Calculated properties

When boron incorporated on the selenium sublattice (B(Se)) in orthorhombic GeAsSe [Pnna, No. 52] is calculated with DD-RSH-CAM, the distance from the B atom to its nearest neighbour, Ge (charge +1) is 1.99 Å, the displacement of the B atom from the lattice site (charge +1) is 1.49 Å, the distance from the B atom to its nearest neighbour, Ge (charge 0) is 2.04 Å, the displacement of the B atom from the lattice site (charge 0) is 1.50 Å, the distance from the B atom to its nearest neighbour, Ge (charge -1) is 2.04 Å and the displacement of the B atom from the lattice site (charge -1) is 1.54 Å. We ran hybrid DFT (HSE06) on the boron interstitial (B(i)) in diamond-cubic germanium [Fd-3m, No. 227] (remark: the guest may have taken a host atom's site) and found that its distance from the B atom to its nearest neighbour, Ge (charge +1) is 2.15 Å.